Q: What does r2SCAN+rVV10, for the best-conducting or the mean polarisation give for CaAu (#63) (remark: above a zero of ε1 at 2.39 eV that is too damped to count)?
A: The energy of the lowest plasmon for the best-conducting or the mean polarisation is 8.22 eV.

Q: What does r2SCAN, for the best-conducting or the mean polarisation give for ErMnNi4 (#216) (remark: above a zero of ε1 at 0.43 eV that is too damped to count)?
A: The energy of the lowest plasmon for the best-conducting or the mean polarisation is 9.82 eV.

Q: What does r2SCAN, for the best-conducting or the mean polarisation give for Hf6PtAl2 (P-62m) (remark: above a zero of ε1 at 1.81 eV that is too damped to count)?
A: The energy of the lowest plasmon for the best-conducting or the mean polarisation is 16.06 eV.

Task: estimate the r2SCAN+rVV10, for the best-conducting or the mean polarisation result for Sr3Bi2O (Cmcm).
Answer: energy of the lowest plasmon for the best-conducting or the mean polarisation 2.54 eV

Q: What does r2SCAN, for the best-conducting or the mean polarisation give for Ni2FeO4 (#227)?
A: The energy of the lowest plasmon for the best-conducting or the mean polarisation is 1.12 eV.

Task: estimate the r2SCAN, for the best-conducting or the mean polarisation result for YZr2Sn (#225) (remark: above a zero of ε1 at 0.48 eV that is too damped to count).
Answer: energy of the lowest plasmon for the best-conducting or the mean polarisation 14.98 eV

Q: What does r2SCAN, for the best-conducting or the mean polarisation give for TiTaCu (#129) (remark: above a zero of ε1 at 3.07 eV that is too damped to count)?
A: The energy of the lowest plasmon for the best-conducting or the mean polarisation is 18.31 eV.

Q: What does r2SCAN, for the best-conducting or the mean polarisation give for ordered Hf0.5Ti0.5Pd3 (#194) (remark: above a zero of ε1 at 0.57 eV that is too damped to count)?
A: The energy of the lowest plasmon for the best-conducting or the mean polarisation is 9.42 eV.

Q: What does r2SCAN, for the best-conducting or the mean polarisation give for LiCaPd (#62)?
A: The energy of the lowest plasmon for the best-conducting or the mean polarisation is 9.06 eV.

Task: estimate the r2SCAN+rVV10, for the best-conducting or the mean polarisation result for LiCa3Te4 (#221) (wavelength: 633, thickness: 10).
Answer: energy of the lowest plasmon for the best-conducting or the mean polarisation 1.32 eV

Task: estimate the r2SCAN, for the best-conducting or the mean polarisation result for HfTaAs (#62) (remark: above a zero of ε1 at 1.27 eV that is too damped to count).
Answer: energy of the lowest plasmon for the best-conducting or the mean polarisation 20.62 eV

Task: estimate the r2SCAN, for the best-conducting or the mean polarisation result for HfNb2C (#65) (remark: above a zero of ε1 at 1.59 eV that is too damped to count).
Answer: energy of the lowest plasmon for the best-conducting or the mean polarisation 19.94 eV